{"formula": "amorphous form of InGaZnO4", "case": "O atom (bonded to 2 In and 2 Ga; 3.12 Å from the defect) at an O vacancy holding one H (charge +1; as H on metal; the missing O was bonded to 3 In and 1 Zn; nearest metals Zn at 1.8 Å, In at 2.2 Å, In at 2.3 Å, In at 2.5 Å and Zn at 3.0 Å)", "xc": "LAK on r2SCAN geometries", "remark": "such values missed their lab check; a learned potential made the glass", "¹⁷O quadrupolar coupling constant C_Q [MHz]": 2.94}